compound	symmetry	case	functional	remark	compression modulus [GPa]
SrCd2Sn2	P21/m	on the lattice of SrZn2Sn2	PET-OMat-S (machine-learned potential)	-	79
MgCu2SiS4	I-42m	-	r2SCAN	-	80
FeNi<sub>3</sub>S<sub>4</sub>	P-43m, #215	-	PET-OMat-S (machine-learned potential)	-	47
C<sub>2</sub>H<sub>5</sub>F<sub>6</sub>N<sub>2</sub>As	P2<sub>1</sub>/c, #14	-	rVV10	-	19
MnFe<sub>3</sub>PdPt<sub>5</sub>	Pmm2, #25	-	PBEsol	not the ground state	215
Pb<sub>2</sub>MgNSb	P4/mmm, #123	-	PET-OMat-S (machine-learned potential)	-	60
YLuBi2	P4/mmm	-	r2SCAN	-	59
Al6IrNiPt2	P3m1	-	MACE-MPA-0 (machine-learned potential)	-	155